Calculated properties

Ti3MoAl2 (P4/mmm) by LDA -> D(E) averaged from about 0.2 eV below to about 0.2 eV above E$_{F}$ 0.648 states/eV per atom
monoclinic ordered K$_{1.5}$Na$_{0.5}$CuAs (Pm) by optB88-vdW -> E$_{f}$ -0.4 eV per atom